DD-PBE0 on HSE06 geometries run on α-quartz SiO2 (P3221), C on Si's site next to P on Si's site, charge 0, spin 1/2, about C1 symmetry, nucleus: O with 1 C at 1.35 Å and 1 Si at 1.62 Å, 1.35 Å from the atom with the most spin (remark: this charge is never the stable one) finished: isotropic ¹⁷O hyperfine coupling a = -20.3 MHz, axial ¹⁷O hyperfine coupling b (A∥ = a + 2b) = -16.4 MHz, quadrupole coupling eQVzz/h of ¹⁷O = -9.62 MHz, net spin on the atom (in its Voronoi cell) = 0.084 electrons
HSE06 run on corundum (aluminium oxide), O interstitial neighboring an O interstitial, charge +2, spin 1, about C1 symmetry, nucleus: O with 1 O at 1.31 Å and 1 Al at 1.80 Å, part of the defect, 2.67 Å from the atom with the most spin finished: isotropic ¹⁷O hyperfine coupling a = -15.6 MHz, axial ¹⁷O hyperfine coupling b (A∥ = a + 2b) = -32.4 MHz, quadrupole coupling eQVzz/h of ¹⁷O = -15.1 MHz, field-gradient asymmetry η = 0.70, net spin on the atom (in its Voronoi cell) = 0.345 electrons, net s spin on the atom (in its PAW sphere) = 0.006 electrons